GGA-PBEsol predicts that the band of the O-H stretch of weakly hydrogen-bonded OH bonded to Si (2 modes per cell) at the reacting site before the step O-HfCl3* + H2O2 → O-HfCl2(OOH)* + HCl (earlier: HfCl4 binds at O-H and loses Cl as HCl) on SiO2(101) (α-cristobalite, 4.9 single silanols/nm²) (1.6 nm² per periodic cell) (remark: not checked against measurements; rough, from few k-points) has an IR intensity per cell summed over both in-plane directions of 660 km/mol.